First-principles data

Ga7Au2Ca3 (C2/m), Y dopant on a Ca site (YCa) (16-fold site), site fraction 1/9 by PBEsol → D(E) averaged from about 0.4 eV below to about 0.4 eV above EF 0.355 states/eV per atom
Rh5Ti (Cmmm) by PET-OMAD-S (machine-learned potential) → atomic volume 14 A^3/atom
Sc6AlGaO2 (Fmmm) by WC → D(E) averaged from about 0.4 eV below to about 0.4 eV above EF 0.592 states/eV per atom
Ba2NiF6, (0001) film, about 9 Å thick (on the ordered crystal's own axes), with Sr for the outermost Ba by HSE06 → largest local magnetic moment (spin contribution) 1.771 μ_B
CdCN2(10-10) (R-3m), t_film = 6.1 Å by r2SCAN+D3(BJ) → computed E_gap 0.8 eV
SnGa2MgN4 (Pm) by HSE06 → computed largest Eg near the Fermi energy 2.158 eV, computed gap between the highest occupied and lowest unoccupied levels 2.158 eV
Ti2HfMgO7 (C2) by HSE12 → computed largest Eg near the Fermi energy 6.142 eV, computed gap between the highest occupied and lowest unoccupied levels 6.142 eV
ordered PtS1.25Te0.75 (Pm) by r2SCAN+rVV10 → D(E) averaged from about 0.4 eV below to about 0.4 eV above EF 0.217 states/eV per atom
BiK2Rb (P-6m2) by PBEsol → atomic volume 46 A^3/atom
La2Sb(001) (P4/nmm), t_film = 9.0 Å by HSE06 → E_vac − EF 2.0 eV
GaCuPdO4 (Imma), neutral Cu-on-Pd antisite defect (CuPd), calculated in a cell of 28 atoms by HSE06 → computed largest Eg near the Fermi energy 0.595 eV, computed gap between the highest occupied and lowest unoccupied levels 0.595 eV, total magnetic moment per cell 3 μ_B, largest local magnetic moment (spin contribution) 0.767 μ_B
Bi4Sb2SeTe8, sheet by r2SCAN → ionisation energy 5.4 eV
Ru4CoRh3 (P2/m) by SevenNet-0 (machine-learned potential) → bulk modulus 261 GPa
BiScSr2O6 (R-3) by r2SCAN → computed E_gap 2.9 eV
SnS (P4/m), Sb substituting for S (site 1 of 2), 1 in 16 by rVV10 → cell parameter a 10.85 Å, c-axis lattice parameter 3.950 Å, average distance from the impurity site to the 3 nearest atoms 3.012 Å, relative change in volume per atom 0.657 %
CrV8(100) (I4/mmm), t_film = 4.4 Å by LDA → E_vac − EF 4.1 eV